Calculated properties

[DFT-PBEsol] Zr5VAu2 in No. 115 (remark: not the ground state): electronic DOS in a window of about ±0.4 eV centered on the Fermi energy = 0.962 states/eV per atom, degree of spin polarisation around E_F = -2.08 %, G_VRH = 65.03 GPa, VRH Young's modulus = 168.3 GPa, highest Γ-point phonon frequency of the simulation cell = 256.0 cm-1, highest spin magnetic moment among all atomic sites = 0.753 Bohr magnetons
[DFT-PBEsol] FrPtClF5 in Cm: electronic DOS in a window of about ±0.4 eV centered on the Fermi energy = 0.923 states/eV per atom, G_VRH = 3.10 GPa, VRH Young's modulus = 8.38 GPa, highest Γ-point phonon frequency of the simulation cell = 601.3 cm-1, Poisson's ratio (Hill) = 0.352, v_L (polycrystal) = 1.588 km/s
[rev-vdW-DF2] Ca2IrAgN in No. 123: electronic DOS in a window of about ±0.4 eV centered on the Fermi energy = 0.386 states/eV per atom
[DFT-r2SCAN] TiAl (titanium aluminide) in No. 63: electronic DOS in a window of about ±0.4 eV centered on the Fermi energy = 0.756 states/eV per atom, highest Γ-point phonon frequency of the simulation cell = 433.8 cm-1
[TASK] TaNb2As5 in No. 36: electronic DOS in a window of about ±0.4 eV centered on the Fermi energy = 0.432 states/eV per atom
[DFT-r2SCAN] HfSnTe3S in P-1: electronic DOS in a window of about ±0.4 eV centered on the Fermi energy = 0.369 states/eV per atom
[r2SCAN+rVV10] CuNi3 in No. 69: electronic DOS in a window of about ±0.4 eV centered on the Fermi energy = 0.951 states/eV per atom, degree of spin polarisation around E_F = -66.73 %, highest spin magnetic moment among all atomic sites = 0.741 Bohr magnetons
[HISS] MgCd3Pt4In4 in P-43m: electronic DOS in a window of about ±0.4 eV centered on the Fermi energy = 0.356 states/eV per atom, excess enthalpy over a mechanical mixture of F-43m MgPtIn and F-43m CdPtIn = -2.545 meV/atom